Calculated properties

Q: What does HSE06 hybrid DFT give for Ga-site Rh in luzonite Ga3AlAs4 (an ordered alloy)?
A: The shortest Rh–As separation, defect charge +2 is 2.37 Å, the displacement of Rh from the lattice site in charge state +2 is 0.02 Å, the shortest Rh–As separation, defect charge +1 is 2.39 Å, the displacement of Rh from the lattice site in charge state +1 is 0.10 Å, the shortest Rh–As separation, defect charge -2 is 2.40 Å and the displacement of Rh from the lattice site in charge state -2 is 0.21 Å.